Simulation summary

- Ge-Ge bond cleavage by F⁻ in the germanium cluster model Ge(GeH₃)(OH)₂-GeH₃ in water, 3 more waters included explicitly, 1 mol dm⁻³ etchant, proceeds directly with no adduct: LC-ωPBE-D3(BJ)/SMD//B3LYP-D4 (remark: this method missed its lab check; ωB97M-V's barriers for Ge and SiGe are far above those from measured etch rates) ΔG‡ at 25 °C (maximum rise in G from the reactants or any prior minimum) 131.3 kJ/mol, decadic logarithm of the Eyring–Polanyi rate per bond in s⁻¹ at 25 °C with etchant at 1 mol dm⁻³ -10.2
- amorphous Ta2O5 with 4.7 OH per nm², reaction O-H* + MoO2Cl2 → O-MoOCl2(OH)*, 1.27 nm² cell, gas at 10 Pa: transition-state theory on r2SCAN+rVV10 (remark: this method missed its lab check on sticking probabilities; a lower path may exist; a proton moves first, over the path's highest saddle; includes a surface proton's move; one patch of a glass that a learned potential made; other bonds change too; the slab has a lower form) log₁₀ of the Arrhenius prefactor for the surface reaction starting from the adsorbed state, in s⁻¹, at 250 °C 12.9, base-10 logarithm of the unimolecular rate constant from the adsorbed state in s⁻¹ at 250 °C 12.4